Computed values

Formula & Space group & System & Theory & Remark & Longitudinal speed of sound in a polycrystal [km/s] & Transverse speed of sound in a polycrystal [km/s] & Elastic Debye temperature [K] & measured \\
\hline
Mg4Se3S & P-43m & - & SevenNet-0 (machine-learned potential) & - & 4.961 & 2.472 & 278.8 & - \\
MnZnSc4Se8 & F-43m & - & PET-OMat-S (machine-learned potential) & - & 4.482 & 2.250 & 258.6 & - \\
CsGaCl3 & Fm-3m & - & DFT (PBEsol) & - & 3.393 & 1.868 & 204.9 & - \\
inverse perovskite Sc$_3$InN & - & - & PET-OMat-S (machine-learned potential) & - & 6.639 & 4.128 & 518.0 & - \\
zinc-blende ZnPo & - & - & DFT (PBEsol) & - & 3.031 & 1.593 & 168.9 & - \\
manganese gallium silicide Mn$_3$Ga$_2$Si & Cmmm, no. 65 & keeping the Mn$_3$Al$_2$Si lattice & DFT (PBEsol) & - & 5.809 & 2.936 & 426.3 & - \\
strontium copper antimonide Sr$_2$CuSb & Fm$\bar{3}$m, no. 225 & keeping the Sr$_2$AuSb lattice & PET-OMat-S (machine-learned potential) & - & 3.387 & 1.945 & 204.5 & - \\
ordered Rb$_{0.5}$Na$_{0.5}$CuH$_2$ & F$\bar{4}$3m, no. 216 & - & PET-OMat-S (machine-learned potential) & - & 3.773 & 1.728 & 242.0 & - \\
titanium palladium germanide TiPdGe & P$\bar{6}$m2, no. 187 & - & DFT (r2SCAN) & - & 5.476 & 2.774 & 372.3 & - \\
KBaSb & F-43m & - & PET-MAD-S 1.6+D3(BJ) (machine-learned potential) & - & 3.134 & 1.749 & 162.4 & - \\
samarium indium oxide Sm$_3$InO & Pm$\bar{3}$m, no. 221 & - & MACE-MPA-0 (machine-learned potential) & - & 4.134 & 2.360 & 271.0 & - \\
antifluorite Mg$_2$Ge & Fm$\bar{3}$m, no. 225 & - & DFT (PBEsol) & - & 5.947 & 3.721 & 439.3 & Debye temperature = 363 K (300 K) \\
ordered Ba$_{0.25}$Ca$_{0.75}$O & Pm$\bar{3}$m, no. 221 & - & rigid-ion Morse (force field) & - & 5.962 & 3.354 & 445.1 & - \\
MnPbSb$_2$O$_8$ & Cmmm, no. 65 & - & DFT (PBEsol) & - & 5.576 & 2.957 & 423.2 & - \\
Cr2TaZrC4 & P2/m & - & DFT (r2SCAN) & not the ground state & 7.679 & 4.670 & 700.2 & - \\
Zn$_2$SiSe$_4$ & Fd$\bar{3}$m, no. 227 & - & PET-OMat-S (machine-learned potential) & - & 4.196 & 2.077 & 248.4 & - \\